Simulation summary

Task: estimate the HSE06-D3(BJ)//r2SCAN+rVV10 result for the reaction Ca* + F* + Zn(C2H5)2(g) → Ca(C2H5)* + ZnF(C2H5)(g) at a top Ca atom (originally bonded to 7 F) on CaF2(111) slab (1.52 nm² cell) (remark: not checked against measurements).
Answer: reaction energy of the ligand's uptake 1.97 eV

Task: estimate the optB88-vdW//rev-vdW-DF2 result for bond cleavage in SiH2Cl2* yielding SiH2Cl* and Cl* on the Co/Si-terminated (100) facet of CoSi decorated with Si adatoms at 13.7 nm⁻² (1.17 nm² cell) (remark: not checked against measurements).
Answer: reaction energy (each species adsorbed separately) -1.06 eV

Task: estimate the DD-r2SCAN result for a carbon substitutional on oxygen paired with a strontium substitutional on hafnium in hafnia (space group Pca2_1) (in its lowest form at each charge) (remark: the supercell may bias an open shell's anisotropy; not checked against measurements).
Answer: lowest principal value of the elastic dipole (positive if it expands the crystal) (charge -1, Fermi level at the valence band top) 17.4 eV, middle principal value of the elastic dipole (positive if it expands the crystal) (charge -1, Fermi level at the valence band top) 24.8 eV and highest principal value of the elastic dipole (positive if it expands the crystal) (charge -1, Fermi level at the valence band top) 30.8 eV

Task: estimate the B2GP-PLYP-D3(BJ)//ωB97X-D3(BJ) result for the gas-phase ion-pair formation e⁻ + Co(CO)(NO)(PMe3) → Co(NO)(PMe3)⁻ + CO⁺ + e⁻ (remark: not checked against measurements; an electronic state is unsure; a structure keeps a stray imaginary mode).
Answer: thermochemical threshold energy at 0 K 15.80 eV

Task: estimate the LAK on r2SCAN geometries result for an In atom (bonded to 5 O; 3.51 Å from the defect) at an O vacancy holding one H (charge -1; as H on metal; the missing O was bonded to 1 In, 1 Ga and 1 Zn; nearest metals Ga at 1.5 Å, In at 1.8 Å, Zn at 2.1 Å, In at 3.6 Å and In at 3.6 Å) in amorphous indium gallium zinc oxide with an atomic ratio of In:Ga:Zn = 2:1:1 (remark: such values missed their lab check, which had only other elements; a learned potential made the glass; it may ionize in a larger cell; metals trap two of the electrons, and in HSE06 such forms are almost never as stable as charge +1).
Answer: quadrupole coupling C_Q of ¹¹⁵In 175 MHz

Task: estimate the HSE06 (relaxed in HSE06) result for interstitial O in amorphous In-Zn oxide (In:Zn = 2:1) (at a site where it rests at charge 0 as a peroxide ion, with O bonded to In at 2.11 Å, In at 2.23 Å, and O bonded to Zn at 1.97 Å, In at 2.20 Å, Fermi level at the conduction band minimum, against ½O2) (remark: a learned potential made the glass; not checked against measurements, and a related check on crystals missed; one site in one model; includes a lasting rearrangement of the glass).
Answer: formation energy (charge -1) 0.19 eV and formation energy (charge -2) -0.85 eV

Task: estimate the ωB97X-D3(BJ) result for gaseous WHEt5⁺ (doublet, rearranged, cation of: pentaethylhydridotungsten).
Answer: shortest W-C distance 2.034 Å

Q: What does r2SCAN ΔSCF give for a hafnium substitutional on aluminum in rhombohedral LAO (space group R-3c) (charge +1, atom: Al with 6 O at 1.90 to 1.91 Å, 5.4 Å from the defect) (remark: such values missed their lab check, which had only other elements)?
A: The core-level Al 2p binding-energy shift (relative to the perfect crystal) is 0.09 eV, the initial-state part of the Al 2p shift (relative to the perfect crystal) is 0.09 eV and the final-state (screening) part of the Al 2p shift (relative to the perfect crystal) is 0.00 eV.

Task: estimate the r²SCAN result for Sc migration by the vacancy mechanism in RuAl (space group Pm-3m) (starting from Sc on Ru's site and a vacancy of Ru, whose lowest pair has Sc moved to Al's site).
Answer: Bader charge of Sc (at the transition state) 1.42 e, magnetic moment of Sc (at the transition state) 0 μB, relaxation volume (at the transition state) 11.5 Å³, shortest Sc-Al distance (at the transition state) 2.74 Å and shortest Sc-Ru distance (at the transition state) 2.85 Å

Q: What does r²SCAN give for a Ga atom (bonded to 4 O; 2.42 Å from the defect) at interstitial H (charge -1; as a hydroxyl; nearest metals Ga at 2.3 Å, Ga at 2.4 Å, Ga at 2.6 Å, Zn at 2.7 Å and Ga at 3.1 Å) in amorphous Ga-Zn mixed oxide with a molar Ga-to-Zn ratio of 5:1 (remark: such values missed their lab check; a learned potential made the glass; metals trap two of the electrons)?
A: The quadrupole coupling C_Q of ⁷¹Ga is 9.1 MHz and the field-gradient asymmetry η is 0.68.

Task: estimate the r²SCAN result for F on C's site next to Si on C's site in 4H-SiC (space group P63mc) (in its lowest form at each charge) (remark: not checked against measurements).
Answer: transition level above valence band (+3/+1) 0.11 eV, pressure coefficient of the transition level's height above the valence band (+3/+1) -7 meV/GPa and pressure coefficient of the transition level's depth below the conduction band (+3/+1) 9 meV/GPa

Task: estimate the HISS result for a near-interface Si dangling bond backed by three Si, HfO2 on Si(001) (0.7 Å into the Si from interface 2, the lower (001) face of Si against HfO2, total charge 0, reaction: Si-H + H2O → Si-OH + H2) (remark: one path at one site in one model; an end point may not be fully relaxed; the path dips below its end; not checked against measurements).
Answer: reaction energy (final less initial state) -0.77 eV

Q: What does HSE06 ΔSCF on r2SCAN+rVV10 geometries give for a surface O atom (bonded to 5 La; 3.3 Å below the adsorbate-free surface's top heavy atom) beside reacted F2 (split into 2 × F (on La)) on hydroxylated hexagonal La2O3(0001), with 10.0 OH per nm² (coverage 0.83 per nm²) (remark: its lab check passed, but had no case like this; one of several forms of this termination; the surface is metastable, as it has a lower form; other products may be lower; a little less sure, as it converged slowly)?
A: The core-level O 1s binding energy (from the vacuum level of the adsorbate-free surface, calibrated to one measured line) is 531.75 eV.

Task: estimate the r2SCAN on HSE06 geometries result for a molybdenum substitutional on titanium in rutile titania (space group P4_2/mnm) (charge -1, spin 3/2, about D2h symmetry, nucleus: O with 2 Ti at 1.90 to 1.92 Å and 1 Mo at 2.06 Å, 2.06 Å from the atom with the most spin, mean of 4 alike).
Answer: quadrupole coupling eQVzz/h of ¹⁷O 1.61 MHz and net spin on the atom (in its Voronoi cell) 0.058 electrons

Task: estimate the r2SCAN ΔSCF on r2SCAN+rVV10 geometries result for an O atom (bonded to C and Al, and to Ta of the surface) of intact adsorbed AlMe2(OiPr) on uncovered, distorted (100) face of TaN in its cubic phase (coverage 0.65 per nm²) (remark: its lab check passed, but had no case like this; the thin slab distorts; the surface is metastable, as it has a lower form; the slab is probably too thin, so it may be 0.4 eV off).
Answer: core-level O 1s binding energy (from the Fermi level, calibrated to one measured line) 532.76 eV

Task: estimate the LAK ΔSCF on r2SCAN geometries result for an O atom (neighbours Ga at 1.81 Å (which has 4 O), Ga at 1.81 Å (4 O), Zn at 2.07 Å (4 O); 3.29 Å from the defect) at an O vacancy (charge +2; the missing O was bonded to 2 Ga and 1 Zn; nearest metals Ga at 1.6 Å, Ga at 2.0 Å, Zn at 2.0 Å, Zn at 3.0 Å and Zn at 3.4 Å) in amorphous Ga-Zn mixed oxide with a molar Ga-to-Zn ratio of 1:1 (remark: not checked against measurements; a learned potential made the glass; includes a lasting rearrangement of the glass; without the cell's charged background, about 0.2 eV higher per unit of positive charge).
Answer: core-level O 1s binding-energy shift (relative to its element's mean in the defect-free film) -0.23 eV

Q: What does HSE06 give for sulfur at a substitutional site paired with hydrogen in an interstitial position in diamond (carbon) (charge 0, spin 1/2, about Cs symmetry, nucleus: S with 1 H at 1.28 Å and 4 C at 1.71 to 1.78 Å, part of the defect and with the most spin)?
A: The quadrupole coupling eQVzz/h of ³³S is -9.44 MHz, the field-gradient asymmetry η is 0.71, the net spin on the atom (in its Voronoi cell) is 0.316 electrons, the net s spin on the atom (in its PAW sphere) is 0.020 electrons, the net p spin on the atom (in its PAW sphere) is 0.130 electrons and the net d spin on the atom (in its PAW sphere) is 0.109 electrons.

Task: estimate the optB86b-vdW on r2SCAN geometries result for germanium diffusing by the vacancy mechanism in rhodium aluminide (space group Pm-3m) (on Rh's site, paired with a vacancy of Rh) (remark: not checked against measurements).
Answer: solute-vacancy binding energy (positive if they attract) 0.11 eV

Task: estimate the r²SCAN result for a platinum substitutional on aluminum in Mo3Al (space group Pm-3n).
Answer: Bader charge of Pt -1.42 e, magnetic moment of Pt 0 μB, relaxation volume 2.1 Å³ and shortest Pt-Mo distance 2.78 Å

Task: estimate the r2SCAN+rVV10//rev-vdW-DF2 result for the reaction N2O* → NO* + N* on Mo(110) precovered with 10.7 CO per nm² (1.12 nm² cell) (remark: not checked against measurements; an adsorbed state may be short-lived).
Answer: reaction energy (each species adsorbed separately) -1.64 eV

Q: What does PBE0-D3(BJ)/SMD//B3LYP-D4 give for the aqueous cleavage of the Si-Si bond of Si(OH)3-Si(SiH3)2GeH3 (a cluster model of SiGe) by water (3 further explicit waters, in pure water, associative path) (remark: this method missed its lab check)?
A: The Gibbs energy barrier at 25 °C (largest rise from the reactants or any minimum reached first) is 71.4 kJ/mol and the log10 of the Eyring rate per bond in s⁻¹ (25 °C, in pure water) is 0.3.

Task: estimate the LAK on r2SCAN geometries result for a Ga atom (bonded to 4 O; 3.16 Å from the defect) at interstitial H (charge +1; as a hydroxyl; nearest metals Ga at 2.4 Å, In at 2.6 Å, Ga at 3.1 Å, Ga at 3.2 Å and In at 3.2 Å) in amorphous In-Ga mixed oxide with a molar In-to-Ga ratio of 1:2 (remark: such values missed their lab check; a learned potential made the glass; includes a lasting rearrangement of the glass).
Answer: quadrupole coupling C_Q of ⁷¹Ga 14.0 MHz

Q: What does PBEsol ΔSCF on r2SCAN+rVV10 geometries give for a C atom (in C9H17HfN2; bonded to 3 H and N; 2.7 Å above the adsorbate-free surface's top heavy atom; one of 2 alike) of reacted HfCp(NMe2)3 (split into C9H17HfN2 (on Al and N) and C2H6N (on Al)) on bare AlN(10-10) (coverage 0.59 per nm²) (remark: not checked against measurements; other products may be lower)?
A: The core-level C 1s binding-energy shift (relative to C bonded to 3 H and N in gaseous HfCp(NMe2)3) is -0.38 eV.

Q: What does optB88-vdW//rev-vdW-DF2 give for CH2 adsorbed on Si-terminated tetragonal MoSi2(112) precovered with 6.5 CH3 per nm² (1.24 nm² cell) (remark: the same calculation in rev-vdW-DF2 missed its lab check on clean surfaces; the surface itself rearranges; the layer has a lower arrangement that the search missed; may include a further rebuilding of the surface)?
A: The formation energy (against CH4(g) and H2(g)) is 0.88 eV and the change in adsorption energy from the clean surface (positive if weaker) is 0.30 eV.

Q: What does RPBE on rescaled r2SCAN geometries give for a free-standing wire, 1.04 nm across and running along [110], of tantalum monocarbide (space group Fm-3m) (24 atoms per repeat, as Ta12C12) (remark: not checked against measurements)?
A: The excess energy over the bulk crystal (0 K) is 0.794 eV/atom and the excess energy per nominal surface area (0 K) is 2.93 J/m².

Task: estimate the r2SCAN-D4//ωB97X-D3(BJ) result for the gas-phase ligand exchange NbF5 + In(CH3)3 → Nb(CH3)F4 + In(CH3)2F (remark: not checked against measurements).
Answer: reaction enthalpy at 298 K 39.9 kJ/mol

Q: What does LAK on r2SCAN geometries give for a Ga atom (bonded to 4 O; 3.80 Å from the defect) at an O vacancy (charge 0; the missing O was bonded to 3 Ga; nearest metals Ga at 1.5 Å, Ga at 1.6 Å, Ga at 2.6 Å, Ga at 3.5 Å and Zn at 3.5 Å) in amorphous indium gallium zinc oxide with an atomic ratio of In:Ga:Zn = 1:4:1 (remark: such values missed their lab check; a learned potential made the glass)?
A: The quadrupole coupling C_Q of ⁷¹Ga is 11.0 MHz.

Q: What does PBEsol on HSE06 geometries give for Mg on Zr's site next to a vacancy of O in monoclinic ZrO2 (space group P21/c) (charge -1, spin 1/2, on the O site with 3 Zr at a mean 2.09 Å, about C1 symmetry, nucleus: O with 4 Zr at 2.12 to 2.27 Å, 4.95 Å from the atom with the most spin)?
A: The isotropic ¹⁷O hyperfine coupling a is -6.38 MHz, the axial ¹⁷O hyperfine coupling b (A∥ = a + 2b) is -1.12 MHz and the net spin on the atom (in its Voronoi cell) is 0.010 electrons.

Q: What does DD-PBE0 on HSE06 geometries give for a carbon substitutional on oxygen paired with a magnesium substitutional on hafnium in ordered Hf0.5Zr0.5O2 (space group Pc) (polar orthorhombic phase, Hf and Zr in alternate (001) planes, charge +1, spin 1/2, on the O site with 2 Hf and 1 Zr at a mean 2.11 Å, about C1 symmetry, nucleus: Hf with 6 O at 2.10 to 2.27 Å and 1 C at 2.26 Å, 2.26 Å from the atom with the most spin) (remark: this charge is never the stable one; the isotropic part lacks core polarization)?
A: The isotropic ¹⁷⁷Hf hyperfine coupling a is -10.3 MHz and the axial ¹⁷⁷Hf hyperfine coupling b (A∥ = a + 2b) is 4.20 MHz.

Task: estimate the r2SCAN with a full core hole result for an O atom (of a hydroxyl; neighbours Ga at 1.88 Å (which has 4 O), Ga at 1.94 Å (5 O); H at 0.976 Å; 0.98 Å from the defect) at interstitial H (charge +1; as a hydroxyl; nearest metals Ga at 2.4 Å, Ga at 2.5 Å, Ga at 3.0 Å, Ga at 3.1 Å and Ga at 3.2 Å) in amorphous form of Ga2O3 (1 eV broadening, energy scale calibrated to ZnO's measured peak) (remark: not checked against measurements; a learned potential made the glass).
Answer: peak cross-section of the O K-edge absorption (1st of 2 peaks) 1.72 Mb and peak cross-section of the O K-edge absorption (2nd of 2 peaks) 0.76 Mb

Task: estimate the HISS result for an O vacancy with added 2 F near the interface of GeO2 on Ge(001) (0.4 Å into the amorphous GeO2 from interface 1) (remark: one site in one model; not checked against measurements).
Answer: binding energy (positive if bound) relative to 2 free F atoms (charge 0 before and after) 8.73 eV, binding energy (positive if bound) relative to 2 free F atoms (Fermi level at the VBM of Ge) 8.73 eV, binding energy (positive if bound) relative to 2 free F atoms (Fermi level at mid-gap of Ge) 8.73 eV and binding energy (positive if bound) relative to 2 free F atoms (Fermi level at the CBM of Ge) 8.73 eV

Q: What does r2SCAN on HSE06 geometries give for an iron substitutional on gallium paired with an indium substitutional on gallium in wurtzite gallium(III) nitride (space group P6_3mc) (charge 0, spin 5/2, about Cs symmetry, nucleus: Ga with 4 N at 1.94 to 1.95 Å, 3.17 Å from the atom with the most spin, mean of 2 alike)?
A: The quadrupole coupling eQVzz/h of ⁶⁹Ga is -2.24 MHz and the net spin on the atom (in its Voronoi cell) is 0.010 electrons.